{"compound": "methylated amorphous SiO2 with 2.8 Si-CH3/nm² and 1.4 OH/nm² (model of SiOCH)", "system": "reaction [CO2]H* + RuO4 → [CO2]ORuO2(OH)* at a full inhibitor layer of HCOOH (bound by HCOOH + OH* → CHO2* + H2O; 1.4 per nm²), less one molecule per cell,, supercell area 1.45 nm², p_gas = 10 Pa", "method": "transition-state theory on ωB97M-V//r²SCAN+rVV10", "remark": "not checked against measurements; one patch of a glass that a learned potential made; the slab may have a lower form; with estimated vibrations", "Arrhenius parameter Ea for the rate constant from the adsorbed state at 250 °C [eV]": 1.08, "log10 of the surface reaction rate constant relative to the adsorbed state, k in s⁻¹, T = 250 °C": 1.5, "log10 of the backward rate constant (s⁻¹) at 250 °C": -22.1, "log10 of the reaction probability per impingement at T = 250 °C": -9.6}